Calculated properties

With HSE, we obtain for O vacancy with added F near the amorphous Al2O3/amorphous SiO2 interface (2.6 Å into the amorphous Al2O3 from interface 1) (remark: one site in one model; the glass itself may hold the carrier; includes a wider rearrangement of the stack; this method missed its lab check) an ε(+1/-1) − E_VBM, a-Al2O3 of 4.64 eV.